Simulation summary

1. pyrite-type CuS₂ (110)/cubic CdTe (110) interface: r²SCAN+rVV10 minimum distance across the interface d_min 2.54 Å, interface dipole potential step ΔV 0.75 eV
2. F-43m InP(100) on I4/mmm Sr3Ti2O7(001): r²SCAN+rVV10 with HSE06 band edges valence band lineup (InP measured from Sr₃Ti₂O₇) 1.85 eV, conduction band lineup (InP measured from Sr₃Ti₂O₇) -0.23 eV
3. P63/mmc La(0001) on F-43m AlAs(110): r²SCAN+rVV10 with HSE06 band edges (remark: this method failed a lab check: a barrier's change between two metals on one substrate) Schottky barrier height for electrons 0.69 eV, Schottky barrier height for holes 1.29 eV
4. rhombohedral Ge₄As₂Te₇ (0001)/hexagonal Ba₄Ta₂O₉ (0001) interface: r²SCAN+rVV10 interfacial work of separation 0.22 J/m2, minimum distance across the interface d_min 3.49 Å, interface dipole potential step ΔV 0.55 eV
5. Sn substituting for Si at the TiSi(001)/Si(111) interface, 1.95×10¹⁴ per cm²: HSE06 (remark: the contact is strongly strained; an idealized interface; the same calculation in r2SCAN failed its lab check) E_seg (from bulk Si) -0.46 eV, segregation energy E_seg from the TiSi interior -1.08 eV, dopant energy difference (TiSi interior minus Si interior) 0.62 eV
6. cubic BP (111)B/orthorhombic InGaN₂ (010) [wurtzite (10-10)] interface: r²SCAN+rVV10 interfacial work of separation 2.86 J/m2, minimum distance across the interface d_min 1.36 Å, interface dipole potential step ΔV 0.69 eV